First-principles data

Formula  Symmetry  Case  Theory  Result
TiZrHf2Se8  C2/m  sheet, N = 3 layers  rev-vdW-DF2  electron affinity 5.53 eV
6R-TaSe2  R3m  -  optB88-vdW  density of states within about 0.4 eV of the Fermi level 0.561 states/eV per atom
Ni3Pt2Co3  Pmmm  -  DFT (PBEsol)  density of states within about 0.4 eV of the Fermi level 1.254 states/eV per atom; spin polarisation near the Fermi level -60.34 %; largest spin moment on one atom 1.807 μB
Zr2Al3  Fdd2  (100) surface, 4.8 Å film  DFT (r2SCAN)  surface energy 1.86 J/m²